{"formula": "amorphous SiO2 with 4.1 OH per nm²", "case": "C atom (in C7H11HfN; bonded to H, 2 C and Hf; one of 5 alike) of the adsorbed product of the step O-H* + O-Hf(C5H5)(NMe2)2* → (O)2Hf(C5H5)(NMe2)* + HNMe2 (earlier: HfCp(NMe2)3 binds at O-H and loses NMe2 as HNMe2), coverage 0.69 per nm²", "xc": "HSE06 ΔSCF on r2SCAN+rVV10 geometries", "remark": "its lab check passed, but had no case like this; one small patch, and a learned potential made the glass; the surface is metastable, as it has a lower form; the product may have lower forms", "C 1s binding energy (referenced to the vacuum level of the adsorbate-free surface, calibrated to one measured line) [eV]": 290.83}
{"formula": "CH2OH* → HCHO* + H* on Co(0001)", "xc": "rev-vdW-DF2", "remark": "this method missed its lab check", "activation barrier relative to the adsorbed reactant [eV]": 0.64}
{"formula": "SiH4 on 1 ML H-capped Ge(111) (one H atop each top Ge)", "case": "molecular adsorbate, areal density 0.80 nm⁻²", "xc": "RPBE-D3//r2SCAN+rVV10", "remark": "not checked against measurements", "ΔE_ads (negative means binding) [eV]": -0.14}
{"formula": "SiO adsorbed on Si-terminated Mo3Si(110)", "xc": "r2SCAN+rVV10//rev-vdW-DF2", "remark": "the same calculation in rev-vdW-DF2 missed its lab check on binding energies", "harmonic ΔG_ads at 200 °C, 10 Pa [eV]": -1.89, "harmonic ΔG_ads at 300 °C, 10 Pa [eV]": -1.65, "harmonic ΔG_ads at 400 °C, 10 Pa [eV]": -1.41}
{"formula": "reaction Rh(acac)* + H* → Rh* + Hacac* on Si-terminated MnP-type RhSi(011) (axes b < a < c)", "case": "Hacac: acetylacetone (enol), acac: acetylacetonate", "xc": "optB88-vdW//rev-vdW-DF2", "remark": "the same calculation in rev-vdW-DF2 missed its lab check; the saddle is only one stage's, and another may be higher; the barrier may be far too high, as the path may not begin at the reactant's lowest pose; DFT didn't follow the whole path", "activation barrier from reactants adsorbed at infinite separation [eV]": 1.90}
{"formula": "rutile (O2Ti)", "case": "ruthenium on the titanium site", "xc": "DD-RSH-CAM", "upper limit of the stable charge-state range [e]": 3, "q_min (lowest stable charge state) [e]": -2}
{"formula": "CH3CCH adsorbed on Mo(110)", "xc": "rev-vdW-DF2", "remark": "this method missed its lab check", "binding energy to the surface (negative if bound) [eV]": -4.03, "formation energy with CH4(g) and H2(g) as reference states [eV]": 0.81}
{"formula": "MoO2Cl2 adsorbed on tetragonal MoSi2(110) with mixed Mo/Si termination", "xc": "RPBE//rev-vdW-DF2", "remark": "the same calculation in rev-vdW-DF2 missed its lab check", "binding energy to the surface (negative if bound) [eV]": -1.93, "ΔE_f [Mo(s), HCl(g), H2O(g), H2(g) reference] [eV]": -2.67}
{"formula": "a-InGaZnO (In:Ga:Zn = 1:1:2)", "case": "Zn atom (neighbours O at 1.83, 1.85 and 1.99 Å; nearest metal Ga at 2.75 Å; 2.39 Å from the defect) at an O vacancy (charge +2; the missing O was bonded to 1 Ga and 2 Zn; nearest metals Zn at 2.4 Å, Zn at 2.5 Å, Ga at 3.0 Å, Zn at 3.6 Å and Zn at 3.6 Å)", "xc": "LAK on r2SCAN geometries", "remark": "such values missed their lab check; a learned potential made the glass; the sign means little, as η is near 1", "⁶⁷Zn quadrupolar coupling constant C_Q [MHz]": 48.7, "electric-field-gradient (EFG) asymmetry η": 0.80}
{"formula": "amorphous InGaZnO4 cooled from the melt at 3 K/ps", "case": "O atom (bonded to 1 In, 1 Ga and 1 Zn; 3.73 Å from the defect) at interstitial H (charge -1; as H on metal; nearest metals Zn at 1.6 Å, Ga at 2.0 Å, Zn at 2.2 Å, Zn at 2.8 Å and Ga at 2.9 Å)", "xc": "HSE06 on r2SCAN geometries", "remark": "such values missed their lab check; a learned potential made the glass; usually not the lowest form at this charge", "nuclear quadrupole coupling constant C_Q of ¹⁷O [MHz]": 4.77}
{"formula": "fluorine-passivated Si(100)-2×1 surface with one fluorine atom on each dimer atom", "case": "etch step (*Si)CF3 → *SiF + CF2(g) (CF2 leaving; once the site has reacted with 2 F2; C in place of the reacting Si atom), supercell cross-section 1.18 nm²", "xc": "RPBE//r2SCAN+rVV10", "remark": "r2SCAN+rVV10 missed its lab check on barriers; a lower path may exist; may include the relief of strain in an etched pit; other bonds change too; the saddle covers only part of the step", "ΔE‡_rev (from an intermediate) [eV]": 1.23}
{"formula": "a-InGaZnO (In:Ga:Zn = 2:2:1)", "case": "In atom (bonded to 5 O; to 6 O without the defect; 2.80 Å from the defect) at interstitial H (charge -1; as a hydroxyl; nearest metals In at 2.5 Å, In at 2.7 Å, Ga at 2.8 Å, In at 2.8 Å and In at 2.9 Å)", "xc": "r2SCAN", "remark": "such values missed their lab check, which had only other elements; a learned potential made the glass; metals trap two of the electrons, and in HSE06 such forms are almost never as stable as charge +1", "nuclear quadrupole interaction constant C_Q(¹¹⁵In) [MHz]": 311, "electric-field-gradient (EFG) asymmetry η": 0.81}
{"formula": "reaction Cu(cyclo[CCHCHCHCH])(P(CH3)3)* → Cu(P(CH3)3)* + cyclo[CCHCHCHCH]* on Cu(111)", "xc": "rev-vdW-DF2", "remark": "this method puts whole depositions too far uphill", "reaction energy with each species adsorbed separately [eV]": 0.83}
{"formula": "OSG (SiCOH) with two methyl groups per three Si atoms (modeled as Si27C18O45H54)", "case": "one triplet O2 molecule, energetically preferred site in one glass model, centered 2.82 Å from the nearest atom of the unperturbed network, closest approach O–H at 2.61 Å, guest at rest", "xc": "r2SCAN+rVV10", "remark": "the glass is a bond-switching model; the search can miss sites where the gas takes an electron or reacts", "ω_harm of the guest (highest mode, fixed host) [cm⁻¹]": 1630, "2nd highest guest harmonic frequency in the frozen-host approximation [cm⁻¹]": 80, "3rd highest harmonic frequency of the guest (host atoms fixed) [cm⁻¹]": 80, "4th highest harmonic normal-mode frequency of the gas species with the glass network fixed [cm⁻¹]": 60, "5th highest harmonic normal-mode frequency of the gas species with the glass network fixed [cm⁻¹]": 50, "6th highest harmonic normal-mode frequency of the gas species with the glass network fixed [cm⁻¹]": 40}
{"formula": "Si-O bond breaking by H3PO4(aq) in SiO2 modeled as a SiF3-OSi(OH)3 cluster", "case": "extra explicit waters: 3, etchant: 1 M, mechanism: associative", "xc": "ωB97M-V/C-PCM//B3LYP-D4", "remark": "this method missed its lab check", "Gibbs free energy of the reactant complex relative to the separated reactants at 25 °C [kJ/mol]": 11.5, "activation free energy ΔG‡ from the isolated reactants to TS1 at 25 °C (H transfer with formation of the Si-O bond) [kJ/mol]": 14.3, "ΔG(INT1, adduct) at 25 °C relative to separated reactants [kJ/mol]": 13.9, "Gibbs free energy of TS2 (Si–O bond formation) relative to the separated reactants at 25 °C [kJ/mol]": 34.1, "free energy of intermediate 2 (an adduct) with respect to the isolated reactants at 25 °C [kJ/mol]": 16.9, "G(INT3, adduct) − G(separated reactants) at 25 °C [kJ/mol]": 19.3}
{"formula": "zinc-blende InSb", "sg": "F-43m", "case": "Ru on In's site", "xc": "r2SCAN+rVV10 with HSE06 band edges", "remark": "an unsure finite-size correction; spin-orbit coupling matters here, and is left out; less sure for a partly filled d or f shell; this method missed its lab check", "(1+/0) CTL above the VBM [eV]": 0.32, "(1+/0) CTL below the CBM [eV]": 0.04}
{"formula": "SiMe2(NMe2)2 adsorbed on a free monolayer of MoS2, with one top S in 16 missing", "case": "molecular adsorbate, areal density 0.72 nm⁻²", "xc": "r2SCAN+rVV10", "remark": "not checked against measurements", "ΔE_ads (negative means binding) [eV]": -0.61}
{"formula": "w-GaN:Gd with Gd at 33.3% of cation sites", "case": "(0001)-oriented film at 0% biaxial strain, single Ga32Gd16N48 special quasirandom structure", "xc": "PBEsol", "remark": "not checked against measurements", "static dielectric constant perpendicular to c at fixed strain": 12.54, "ε_zz (static, z ∥ c) at constant strain": 15.79}
{"formula": "gaseous Hf(OSi(NH2)3)(N(CH3)2)3", "xc": "ωB97X-D3(BJ)", "dipole moment [D]": 2.75}
{"formula": "MgCl2(10-14)", "case": "reaction Mg(PMe3)* + PMe3(g) → Mg(PMe3)2* at a top Mg atom (originally bonded to 5 Cl), 1.56 nm^2 surface supercell", "xc": "r2SCAN+rVV10", "remark": "not checked against measurements; a state may be metastable", "ΔE_uptake of the ligand [eV]": -0.23}
{"formula": "monoclinic Ga2O3", "case": "chromium on the gallium site, charge +2, spin 1/2, on the Ga site with 4 O at a mean 1.84 Å, about Cs symmetry, nucleus: Ga with 4 O at 1.82 to 1.92 Å, 3.06 Å from the atom with the most spin, mean of 2 alike", "xc": "DD-PBE0 on HSE06 geometries", "⁶⁹Ga quadrupole coupling constant [MHz]": 36.5, "∫(ρ↑ − ρ↓) dV over the atom's Voronoi cell [electrons]": 0.005}
{"formula": "gas-phase ion-pair formation e⁻ + SiF3(Me-amd) → SiF2(Me-amd)⁺ + F⁻ + e⁻", "case": "Me-amd: N,N'-dimethylacetamidinato", "xc": "PBE0-D3(BJ)//ωB97X-D3(BJ)", "remark": "not checked against measurements", "thermodynamic threshold (T = 0 K) [eV]": 8.33}
{"formula": "gallium zinc oxide (amorphous, 1 Ga per 5 Zn)", "case": "O atom (bonded to 4 Zn at 1.92 to 2.15 Å), defect-free quenched configuration #1", "xc": "HSE06 on r2SCAN geometries", "remark": "such values missed their lab check; a learned potential made the glass", "nuclear quadrupole coupling constant C_Q of ¹⁷O [MHz]": 2.87}
{"formula": "a-Ta2O5 (4.7 OH/nm²)", "case": "reaction O-H* + hexyne → O-(hexyne·H)* (hexyne = 3-hexyne), cell footprint 1.27 nm², gas pressure set to 10 Pa", "xc": "transition-state theory on r2SCAN+rVV10", "remark": "this method missed its lab check on sticking probabilities; a lower path may exist; one patch of a glass that a learned potential made; the saddle may be that of another motion; the slab has a lower form", "log10 of the net rate per site in s⁻¹ at 150 °C, ignoring competing reactions": -7.5, "log10 of the net rate per site in s⁻¹ at 250 °C, ignoring competing reactions": -6.3, "log10 of the net rate per site in s⁻¹ at 350 °C, ignoring competing reactions": -5.5, "log10 of the net rate per site in s⁻¹ at 450 °C, ignoring competing reactions": -4.9}